- VMoNi8 (space group P4/m): OFR2 DOS within ~0.4 eV of E$_F$ 1.211 states/eV per atom